First-principles data

Calculations on Hf3Ge (P42/n) (temperature: 1200) with PET-MAD, by classical dynamics at 300 K yield a linear thermal expansion at 300 K in dynamics under a universal potential of 8.1 10⁻⁶/K.
Calculations on Pd₃Sn₄ (C2/m) (temperature: 1200) with PET-MAD, by classical dynamics at 300 K yield a linear thermal expansion at 300 K in dynamics under a universal potential of 15.2 10⁻⁶/K.
With PET-OMat, by classical dynamics at 300 K, we obtain for Ti2MnFe3 (P63/mmc) (temperature: 1200) a linear thermal expansion at 300 K in dynamics under a universal potential of 11.2 10⁻⁶/K.
With PET-MAD, by classical dynamics at 300 K, we obtain for B₂Ru₅Ta₃ (P4/mbm) (temperature: 1600) a linear thermal expansion at 300 K in dynamics under a universal potential of 7.7 10⁻⁶/K.
Calculations on B₄CaNb (P6/mmm) (temperature: 1600) with PET-MAD, by classical dynamics at 300 K yield a linear thermal expansion at 300 K in dynamics under a universal potential of 9.7 10⁻⁶/K.
Calculations on FeLa₆Sn₂ (Fm-3m) (temperature: 1200) with PET-MAD, by classical dynamics at 300 K yield a linear thermal expansion at 300 K in dynamics under a universal potential of 13.6 10⁻⁶/K.
With PET-MAD, by classical dynamics at 300 K, we obtain for ordered Hf₀.₅Zr₀.₅N (R-3m) (temperature: 1600) a linear thermal expansion at 300 K in dynamics under a universal potential of 9.3 10⁻⁶/K.
Calculations on Ga₄Sr (I4/mmm) (temperature: 1200) with PET-MAD, by classical dynamics at 300 K yield a linear thermal expansion at 300 K in dynamics under a universal potential of 24.7 10⁻⁶/K.